Simulation summary

| Formula | Symmetry | System | Method | Remark | Voronoi spin population of the atom [electrons] |
|---|---|---|---|---|---|
| orthorhombic HfO2 | No. 29 | N atom occupying an O lattice site complexed with a F atom occupying an O lattice site, charge +1, spin 1/2, on the O site with 3 Hf at a mean 2.10 Å and the O site with 3 Hf at a mean 2.10 Å, about C1 symmetry, nucleus: Hf with 1 N at 2.10 Å and 6 O at 2.13 to 2.22 Å, 2.1 Å from the atom with the most spin | DD-PBE0 on HSE06 geometries | the electron may be partly the host's own | -0.002 |